Calculated properties

tetragonal Sc6InBi in P4/mmm was studied in DFT-r2SCAN, where its average interband ε₂ between 800 and 2500 nm equals 29.

tetragonal BaPa4O10 in I4/mmm was studied in DFT-r2SCAN, where its average interband ε₂ between 800 and 2500 nm equals 6.0.

Within DFT-r2SCAN, TiPd12Sn3 in P4/mmm is found to have an average interband ε₂ between 800 and 2500 nm of 48.

Within DFT-r2SCAN, orthorhombic Ta3W13 in Amm2 is found to have an average interband ε₂ between 800 and 2500 nm of 29.

Within DFT-r2SCAN, ScHf2InN in P4/mmm is found to have an average interband ε₂ between 800 and 2500 nm of 19.

Within DFT-r2SCAN, tetragonal Y4CuZn3 in P4/mmm is found to have an average interband ε₂ between 800 and 2500 nm of 21.

Within DFT-r2SCAN, tetragonal Pt6InAs in P4/mmm is found to have an average interband ε₂ between 800 and 2500 nm of 32.

orthorhombic PtSn2 in Pnnm was studied in DFT-r2SCAN, where its average interband ε₂ between 800 and 2500 nm equals 24.